## lanthanum platinum arsenide (LaPt5As) [R-3m, #166]
r²SCAN results
density: 15.63 g/cm³
energy above competing phases: 118 meV/atom
cohesive energy: 5.74 eV/atom
states at Fermi level: 0.34 per eV per atom

## manganese oxide (Mn2O3) [P21/c, #14]
r²SCAN results
density: 4.94 g/cm³
cohesive energy: 5.01 eV/atom
expt.: Mn2O3 (phase not stated): cohesive energy 4.71 eV per atom (heats of formation); Mn2O3 (α, Ia-3): density 4.89 g/cm³ (298 K)